[HSE06 hybrid DFT] Zn3Pd2Sc3 (P-62m, no. 189), neutral native zinc interstitial, 24-atom host supercell: density of states within about 0.4 eV of the Fermi level = 0.472 states/eV per atom
[DFT-LDA] Zr2Si (I4/mcm, no. 140), antimony at the silicon position, substitution level 1/8: density of states within about 0.4 eV of the Fermi level = 0.587 states/eV per atom
[HSE06 hybrid DFT] Y4RuPt3 (P4/mmm), neutral Pt vacancy (site 2 of 2), 32-atom cell: density of states within about 0.4 eV of the Fermi level = 0.398 states/eV per atom
[GGA-PBEsol] Cu4Yb3Si4 (C2/m, no. 12), arsenic at the silicon position (6-fold site), substitution level 1/12 (remark: doubtful: two programs disagree under PBEsol): density of states within about 0.4 eV of the Fermi level = 3.387 states/eV per atom
[HSE06 hybrid DFT] Sr4Sb3 (I-43d, no. 220), neutral antimony on the strontium site, 28-atom host supercell: density of states within about 0.4 eV of the Fermi level = 0.492 states/eV per atom
[HSE06 hybrid DFT] SnSbTe3 (P21/m, no. 11), phosphorus at the antimony position, substitution level 1/8: density of states within about 0.4 eV of the Fermi level = 0.345 states/eV per atom
[r2SCAN meta-GGA] Ni5PdFe4 (Pmmm, no. 47), neutral vacant iron site (next to 3 Fe, 8 Ni and 1 Pd), 40-atom host supercell: density of states within about 0.4 eV of the Fermi level = 0.666 states/eV per atom, spin polarisation near the Fermi level = -57.73 %, net spin moment of the cell = 59.39 μB, largest spin moment on one atom = 3.177 μB
[GGA-PBEsol] Nb10Ge7 (P-31m, no. 162), neutral hydrogen interstitial defect, 34-atom host supercell: density of states within about 0.4 eV of the Fermi level = 0.507 states/eV per atom